First-principles data

compound & system & theory & remark & result \\
\hline
Mn at the Σ7 (321)[-111] symmetric tilt grain boundary in fcc Cu & substituting on the most open Cu site, one solute atom per 0.96 nm² & r2SCAN meta-GGA & this method missed its lab check & segregation energy relative to a substitutional site in bulk Cu (negative = favorable segregation) -0.36 eV \\
Co-segregated Cu(111)/wz-AlN(000-1) coincidence interface, N-terminated & most compressed Cu site substituted (one solute per 0.72 nm²), 13:9 commensurate cells, misorientation 13.9°, AlN strains -2.2% and -2.2% & r2SCAN meta-GGA & not checked against measurements; an idealized interface, with no sites tried inside the AlN & segregation energy relative to a substitutional site in bulk Cu (negative = favorable segregation) 0.08 eV \\
Ru at the coincidence interface between Cu(111) and bcc Ta(110) & Γ = 1/0.78 atoms/nm², 14:10 interface supercell, twisted by 10.2°, Ta lattice strained 3.1% and -2.7% & DFT (PBEsol) & not checked against measurements; an idealized interface, with no sites tried inside the Ta & segregation energy at the most stable site, relative to a substitutional site in bulk Cu (negative = favorable segregation) -1.18 eV \\
S at the coincidence interface of Cu(111) with N-terminated WC-type TaN(0001) & one solute atom per 0.66 nm², matched at 4:3 surface cells, rotated by 30°, TaN strained by -0.6% and -0.6% & RPBE & not checked against measurements; an idealized interface, with no sites tried inside the TaN & segregation energy at the most stable site, relative to a substitutional site in bulk Cu (negative = favorable segregation) -0.01 eV \\
Sn segregant at the N-terminated Cu(111)/TiN(111) coincidence interface & substituting at the most open Cu lattice site, areal density one solute per 0.66 nm², 4:3 cell matching, rotation angle 30°, TiN in-plane strains of -2.4% and -2.4% & r2SCAN meta-GGA & not checked against measurements; an idealized interface, with no sites tried inside the TiN & segregation energy relative to a substitutional site in bulk Cu (negative = favorable segregation) 0.07 eV \\